gaseous GeMe2(NH2)2, name: diaminodimethylgermane
functional: G0W0@ωB97X-D3(BJ)//ωB97X-D3(BJ)
remark: not checked against measurements
electron binding energy of occupied level 11, numbered downward from the highest with degenerate levels taken together: 22.2 eV
electron binding energy of occupied level 12, numbered downward from the highest with degenerate levels taken together: 22.7 eV
electron binding energy of occupied level 13, numbered downward from the highest with degenerate levels taken together: 25.9 eV
electron binding energy of occupied level 14, numbered downward from the highest with degenerate levels taken together: 26.4 eV